DFT results

D023 hafnium trialuminide by DFT-r2SCAN → E$_p$,mid/E$_p$,max of the three principal plasma energies 1, flat-surface solar absorptance 41 %, daylight transmittance at a film thickness of 10 nm 16 %, quasi-static Q$_{LSPR}$ (−ε$_1$/ε$_2$) at 633 nm 0.00, R(633 nm) 61 %, polarization contrast in reflectance at 633 nm 7 points
Na$_2$PdC$_2$ in P$\bar{3}$m1, No. 164 by AMSET (on r2SCAN's bands) → μ$_e$ in the photodiode 120.4 cm²/Vs, hole mobility in the photodiode 18.6 cm²/Vs
Cd$_2$Si$_2$AsP$_3$ in C2, No. 5 by r2SCAN, without spin-orbit coupling, averaged at 300 K, over all directions → direction-averaged hole mass 0.39 m_0
Li$_2$PdGe in F$\bar{4}$3m, No. 216 by DFT-PBEsol → calculated band gap E$_g$ 0.00 eV